Calculated properties

CrAgAl2 [P4/mmm] / r2SCAN meta-GGA / electrons per atom (filled shells, Cr 3d) 5.3 / band centre from the Fermi level (filled shells, Cr 3d) -1.82 eV / electrons per atom (filled shells, Ag 4d) 9.7 / band centre from the Fermi level (filled shells, Ag 4d) -5.90 eV / electrons per atom (filled shells, Al 3p) 2.3 / band centre from the Fermi level (filled shells, Al 3p) -3.82 eV
AgSCN [C2/c] / r2SCAN meta-GGA / electrons per atom (filled shells, S 3p) 4.3 / band centre from the valence band top (filled shells, S 3p) -3.56 eV
Ni8Mg2YLa [R3m] / r2SCAN meta-GGA / electrons per atom (filled shells, Ni 3d) 8.9 / band centre from the Fermi level (filled shells, Ni 3d) -1.73 eV
In6LaSr [Pmm2] / r2SCAN meta-GGA / electrons per atom (filled shells, La 5d) 2.3 / band centre from the Fermi level (filled shells, La 5d) -1.96 eV / electrons per atom (filled shells, La 4f) 0.2 / band centre from the Fermi level (filled shells, La 4f) -1.10 eV / electrons per atom (filled shells, In 5s) 1.2 / band centre from the Fermi level (filled shells, In 5s) -5.25 eV
Ti2NiOsSb2 [I-42d] / r2SCAN meta-GGA / electrons per atom (filled shells, Sb 5s) 1.5 / band centre from the valence band top (filled shells, Sb 5s) -10.26 eV / electrons per atom (filled shells, Sb 5p) 3.7 / band centre from the valence band top (filled shells, Sb 5p) -3.79 eV
Gd2Si2O7 [P-1] / r2SCAN meta-GGA / electrons per atom (filled shells, O 2p) 5.0 / band centre from the valence band top (filled shells, O 2p) -2.63 eV
TiBiS2 [P2/c] / r2SCAN meta-GGA / electrons per atom (filled shells, Bi 6s) 1.9 / band centre from the Fermi level (filled shells, Bi 6s) -11.07 eV / electrons per atom (filled shells, Bi 6p) 2.8 / band centre from the Fermi level (filled shells, Bi 6p) -3.24 eV / electrons per atom (filled shells, Ti 3d) 2.7 / band centre from the Fermi level (filled shells, Ti 3d) -3.23 eV
GaZn2Ni9 [P4/mmm] / r2SCAN meta-GGA / electrons per atom (filled shells, Ni 3d) 8.9 / band centre from the Fermi level (filled shells, Ni 3d) -1.90 eV / electrons per atom (filled shells, Zn 3d) 10 / band centre from the Fermi level (filled shells, Zn 3d) -7.25 eV / electrons per atom (filled shells, Ga 4s) 1.3 / band centre from the Fermi level (filled shells, Ga 4s) -7.56 eV
RuCo8Se8 [Fm-3m] / r2SCAN meta-GGA / electrons per atom (filled shells, Co 3d) 7.9 / band centre from the Fermi level (filled shells, Co 3d) -2.08 eV / electrons per atom (filled shells, Ru 4d) 7.3 / band centre from the Fermi level (filled shells, Ru 4d) -2.52 eV / electrons per atom (filled shells, Se 4p) 4.4 / band centre from the Fermi level (filled shells, Se 4p) -4.82 eV
C11H7Br2N5O6 [P-1] / r2SCAN+rVV10 / electrons per atom (filled shells, C 2p) 2.4 / band centre from the valence band top (filled shells, C 2p) -5.75 eV / electrons per atom (filled shells, H 1s) 0.5 / band centre from the valence band top (filled shells, H 1s) -6.99 eV / electrons per atom (filled shells, O 2p) 4.4 / band centre from the valence band top (filled shells, O 2p) -4.28 eV
RuZnBa2O6 [Fm-3m] / r2SCAN meta-GGA / electrons per atom (filled shells, O 2p) 5.1 / band centre from the Fermi level (filled shells, O 2p) -2.68 eV
Rh3Co2V3 [Pmmm] / r2SCAN meta-GGA / electrons per atom (filled shells, V 3d) 3.9 / band centre from the Fermi level (filled shells, V 3d) -2.20 eV / electrons per atom (filled shells, Co 3d) 7.8 / band centre from the Fermi level (filled shells, Co 3d) -2.16 eV / electrons per atom (filled shells, Rh 4d) 8.3 / band centre from the Fermi level (filled shells, Rh 4d) -3.40 eV